DFT results

Compound	Symmetry	Theory	Remark	Lowest optical-branch frequency at the BZ center (negative for an imaginary mode) [cm^-1]
potassium nitride (KN3)	R-3m	r2SCAN	-	125.4
Ba2Ir2Zn	R-3m	SevenNet-0 (machine-learned potential)	doubtful: it relaxed to a cell whose proportions differ from the given one's by over 8%	35.68